Computed values

Compound & Space group & System & Method & Bulk modulus B$_{0}$ [GPa] \\
\hline
LiAlO$_{2}$ & P4/nmm & - & r2SCAN & 151 \\
Nb$_{4}$GeAs$_{3}$ & C2 & - & r2SCAN & 167 \\
Y2O2(CO3) & Cmcm & - & r2SCAN & 139 \\
BaRh$_{2}$Sn$_{2}$ & P4/nmm & ISPIN = 1 & r2SCAN & 89 \\